Computed values

compound; space group; case; theory; remark; result
Hg2Cd3S2Te3; Imm2, #44; with the lattice vectors of Hg2Zn3S2Te3; DFT-r2SCAN; -; "average distance from each atom to its closest neighbor 2.564 Å; Cd-site bond length averaged over the 4 nearest neighbours 2.583 Å"
LaLuNi6Cu4; P6/mmm, #191; -; LDA (VWN); doubtful: it includes the strain energy of another functional's geometry; ΔH_mix relative to LaNi3Cu2 (P6/mmm) and LuNi3Cu2 (P6/mmm) 5.467 meV/atom
MgTiCuZn; F-43m; +1% biaxial strain in the (110) plane; DFT-HSE06; -; calculated band gap 0.00 eV
GaAl3P3N; Amm2, #38; -; DFT-PBEsol; -; lowest Γ-point phonon frequency excluding acoustic modes (imaginary reported as negative) 80.19 1/cm
KNaAsH; P3m1, #156; -; DFT-r2SCAN; -; total (electronic + ionic) dielectric constant 11.5
Cs5HBr3F; Cm, #8; -; DFT-PBEsol; -; electron effective mass 1.08 m₀
Ba2IrNiO6; Fm-3m, #225; +3% (001) biaxial strain; DFT-r2SCAN; -; calculated band gap 0.50 eV
KBiF4; P4/mmm, #123; -; SevenNet-l3i5 (machine-learned potential); -; mean atomic volume 16.9 Å^3/atom
Cs2NaLiS2; P-4m2; -; DD-PBE0; -; calculated band gap 4.31 eV
Nb2Co2GaSb; I-42d, #122; -; DD-r2SCANH; -; calculated band gap 1.20 eV
Pt5Al; P-62m, #189; -; DFT-HSE06; -; calculated band gap 0.00 eV
LaYMn2Os2P4; C222; -; DFT-HSE06; -; bulk modulus B 141 GPa